First-principles data

Within HSE, O vacancy near the amorphous ZrO2/amorphous SiO2 interface (2.0 Å from interface 2 in a-ZrO2, coordinated by 3 Zr) (remark: one site in one model; shallow levels aren't counted; a lower structure may be missing) is found to have a lowest-formation-energy charge state with the Fermi level at the valence band edge of amorphous ZrO2 of 2 e and a thermodynamically stable charge state for E_F at the a-ZrO2 CBM of 0.00 e.